amorphous mixed oxide of indium, gallium and zinc in the atomic proportions 3:1:1, Zn atom (neighbours O at 1.96, 2.01 and 2.03 Å; H at 1.68 Å; nearest metal In at 3.09 Å; 1.68 Å from the defect) at an O vacancy holding one H (charge -1; as H on metal; the missing O was bonded to 2 In and 2 Zn; nearest metals Zn at 1.9 Å, In at 2.2 Å, In at 2.3 Å, Zn at 2.3 Å and Zn at 3.0 Å)
functional: HSE06 on r2SCAN geometries
remark: such values missed their lab check; a learned potential made the glass; it may ionize in a larger cell; metals trap two of the electrons, and in HSE06 such forms are almost never as stable as charge +1; the sign means little, as η is near 1
quadrupole coupling C_Q of ⁶⁷Zn: -18.4 MHz
field-gradient asymmetry η: 0.90